Calculated properties

We ran PET-OMAD-S (machine-learned potential) on Sr3Au2Sn3Pb [P1, no. 1] (P1 ordering, 50% unlike pairs) and found that its bulk modulus B0 is 44 GPa.
We ran PET-MAD-S 1.6 (machine-learned potential) on In7Zn5 [Pmm2, no. 25] and found that its E_form is 0.09 eV atom⁻¹.
We ran optB86b-vdW on Pt2NiSn [P4/mmm, no. 123] (remark: without LO-TO splitting) and found that its maximum zone-center phonon frequency (no LO-TO splitting) is 194 1/cm.
We ran AM05 on MgLa2C2 [I4/mmm, no. 139] and found that its DOS within ~0.2 eV of EF is 0.808 states/eV per atom.
When C12H4P2Se2 [P-1, no. 2] is calculated with r2SCAN+D3(BJ), the volume is 14.4 A^3/atom.
When LiPd2Sb [Fm-3m] (on the lattice of YPd2Sb) is calculated with GGA-PBEsol, the calculated Eg is 0.00 eV.
When chalcopyrite copper aluminium diselenide [I-42d, no. 122] (+0.5% [001] uniaxial strain) is calculated with HSE, the a-axis lattice constant is 5.619 Å, the c-axis lattice parameter is 11.09 Å, the calculated density is 4.714 g cm⁻³, the average nearest-neighbour interatomic distance is 2.411 Å, the minimum first-shell distance around Cu is 2.445 Å and the first-shell Cu bond distance (max.) is 2.445 Å. Measurements on unstrained CuAlSe2 (chalcopyrite, I-42d) find a = 5.6 Å (300 K) and a density of 4.69 g/cm³ (298 K).
When BaSr4Y4 [I4/mmm] (on the lattice of BaSr4Ca4) is calculated with GGA-PBEsol, the DOS within ~0.2 eV of EF is 2.415 states/eV per atom.